rVV10 gives trigonal VSn3S7Se (P3m1) (-3% biaxial strain parallel to (0001), zero out-of-plane strain) a mean nearest-neighbour distance of 2.552 Å, a shortest center-to-vertex distance in the Sn coordination polyhedron of 2.571 Å and a longest center-to-vertex distance in the Sn coordination polyhedron of 2.687 Å.
r2SCAN gives In2O3 (C2/m) (+3% biaxial strain in the (001) plane, other dimensions held) a mean nearest-neighbour distance of 2.146 Å, a shortest center-to-vertex distance in the In coordination polyhedron of 2.119 Å and a longest center-to-vertex distance in the In coordination polyhedron of 2.799 Å.
PBEsol gives orthorhombic CaZrO3 (calcium zirconium oxide) (Amm2) (at the lattice parameters of PbZrO3) a mean nearest-neighbour distance of 2.074 Å and a mean distance between the calcium site and the 5 closest atoms of 2.506 Å.
PBEsol gives orthorhombic In2AlAs3 (indium aluminum arsenide) (Cmcm) (at the lattice parameters of In2AlSb3) a mean nearest-neighbour distance of 2.725 Å and an average first-shell bond length around the As site of 3.020 Å.